{"compound": "Pt4Sc2YLa", "space_group": "P4/mmm", "method": "PET-MAD-S 1.6 (machine-learned potential)", "energy of mixing from YScPt2 and LaScPt2 in the P4/mmm structure [meV/atom]": 20.29}